Q: What does r2SCAN+rVV10 give for the (100) surface of orthorhombic Sr₃GaP₃ (Cmce, orthorhombic)?
A: The surface energy per unit area is 0.62 J m-2.

Task: estimate the DFT-PBEsol result for tetragonal MgGeP₂ (I4̄2d, tetragonal) (temperature: 300).
Answer: phonon thermal conductivity κph in the best heat-conducting direction at 300 K (Boltzmann transport, PBEsol functional) 17.61 W/(m K), directionally averaged isotopically pure lattice thermal conductivity κ_lat at 300 K from the Boltzmann transport equation with the PBEsol functional 17.00 W/(m K), 4ph share of the total scattering rate of heat-carrying phonons in a PBEsol phonon BTE calculation at 300 K 8.3 %, thermal-conductivity-weighted median phonon mean free path Λ50 at 300 K (Boltzmann transport, PBEsol) 155.1 nm, lattice thermal conductivity along the a axis at 300 K from the Boltzmann transport equation with the PBEsol functional 15.72 W/(m K) and κL along b at 300 K (BTE, PBEsol) 15.72 W/(m K)